gaseous ZnMe(SH), name: methyl(sulfanyl)zinc by ωB97M-V//ωB97X-D3(BJ) -> change in the cation's energy on relaxing from the neutral's geometry -0.15 eV
gaseous 4-ClC6H4NH2, name: 4-chloroaniline by ωB97M-V//ωB97X-D3(BJ) -> change in the cation's energy on relaxing from the neutral's geometry -0.36 eV
gaseous Os(OH)4, name: tetrahydroxoosmium by ωB97M-V//ωB97X-D3(BJ) (remark: a ground state's spin is unsure) -> change in the cation's energy on relaxing from the neutral's geometry -1.11 eV, change in the anion's energy on relaxing from the neutral's geometry -0.54 eV
gaseous Ti(CF3)(OMe)3, name: trimethoxo(trifluoromethyl)titanium by ωB97M-V//ωB97X-D3(BJ) -> change in the cation's energy on relaxing from the neutral's geometry -1.24 eV, change in the anion's energy on relaxing from the neutral's geometry -1.05 eV
gaseous H2, name: hydrogen by ωB97M-V//ωB97X-D3(BJ) -> change in the cation's energy on relaxing from the neutral's geometry -1.05 eV
gaseous TaCl5, name: tantalum pentachloride by ωB97M-V//ωB97X-D3(BJ) -> change in the cation's energy on relaxing from the neutral's geometry -1.10 eV, change in the anion's energy on relaxing from the neutral's geometry -0.27 eV
gaseous AlCl(SH), name: chloro(sulfanyl)aluminium by ωB97M-V//ωB97X-D3(BJ) -> change in the cation's energy on relaxing from the neutral's geometry -0.88 eV, change in the anion's energy on relaxing from the neutral's geometry -0.48 eV
gaseous AsF2Br, name: bromodifluoroarsine by ωB97M-V//ωB97X-D3(BJ) -> change in the cation's energy on relaxing from the neutral's geometry -0.15 eV
gaseous CHFCl2, name: dichlorofluoromethane by ωB97M-V//ωB97X-D3(BJ) -> change in the cation's energy on relaxing from the neutral's geometry -0.53 eV
gaseous PdCl, name: palladium monochloride by ωB97M-V//ωB97X-D3(BJ) -> change in the cation's energy on relaxing from the neutral's geometry -0.03 eV, change in the anion's energy on relaxing from the neutral's geometry -0.04 eV
gaseous Zn(CH2SiMe3)Cl, name: chloro(trimethylsilylmethyl)zinc by ωB97M-V//ωB97X-D3(BJ) -> change in the cation's energy on relaxing from the neutral's geometry -0.69 eV
gaseous SiCl2(OH2), name: aquadichlorosilicon by ωB97M-V//ωB97X-D3(BJ) -> change in the cation's energy on relaxing from the neutral's geometry -0.96 eV
gaseous W(NtBu), name: (tert-butylimido)tungsten by ωB97M-V//ωB97X-D3(BJ) -> change in the cation's energy on relaxing from the neutral's geometry -0.02 eV, change in the anion's energy on relaxing from the neutral's geometry -0.22 eV
gaseous GaOCl, name: chlorooxogallium by ωB97M-V//ωB97X-D3(BJ) -> change in the cation's energy on relaxing from the neutral's geometry -0.24 eV, change in the anion's energy on relaxing from the neutral's geometry -1.05 eV
gaseous Mn(O2CH)2, name: bis(formato)manganese by ωB97M-V//ωB97X-D3(BJ) -> change in the cation's energy on relaxing from the neutral's geometry -1.59 eV
gaseous NH2I, name: iodoamine by ωB97M-V//ωB97X-D3(BJ) -> change in the cation's energy on relaxing from the neutral's geometry -0.45 eV, change in the anion's energy on relaxing from the neutral's geometry (the anion is in loosely held pieces) -1.40 eV
gaseous In(CF3)2, name: bis(trifluoromethyl)indium by ωB97M-V//ωB97X-D3(BJ) -> change in the cation's energy on relaxing from the neutral's geometry -1.15 eV, change in the anion's energy on relaxing from the neutral's geometry -0.61 eV
gaseous TaCl3Br, name: bromotrichlorotantalum by ωB97M-V//ωB97X-D3(BJ) -> change in the cation's energy on relaxing from the neutral's geometry -0.45 eV
gaseous SnMe(NMe2)2, name: bis(dimethylamido)(methyl)tin by ωB97M-V//ωB97X-D3(BJ) (remark: spin-contaminated) -> change in the cation's energy on relaxing from the neutral's geometry -0.78 eV
gaseous Zr(NEtMe), name: (ethylmethylamido)zirconium by ωB97M-V//ωB97X-D3(BJ) (remark: a ground state's spin is unsure) -> change in the cation's energy on relaxing from the neutral's geometry (the cation is rearranged) -0.15 eV, change in the anion's energy on relaxing from the neutral's geometry -0.11 eV
gaseous TiEt, name: ethyltitanium by ωB97M-V//ωB97X-D3(BJ) -> change in the cation's energy on relaxing from the neutral's geometry (the cation is rearranged) -0.33 eV, change in the anion's energy on relaxing from the neutral's geometry -0.02 eV
gaseous SiCpH2, name: (cyclopentadienyl)dihydridosilicon by ωB97M-V//ωB97X-D3(BJ) -> change in the cation's energy on relaxing from the neutral's geometry -1.60 eV, change in the anion's energy on relaxing from the neutral's geometry (the anion is rearranged) -0.67 eV
gaseous CF3CH2CHF2, name: 1,1,1,3,3-pentafluoropropane by ωB97M-V//ωB97X-D3(BJ) (remark: the ion is at best metastable) -> change in the cation's energy on relaxing from the neutral's geometry -0.86 eV
gaseous Ru(Me-amd)2, name: bis(N,N'-dimethylacetamidinato)ruthenium by ωB97M-V//ωB97X-D3(BJ) (remark: a ground state's spin is unsure) -> change in the cation's energy on relaxing from the neutral's geometry -0.18 eV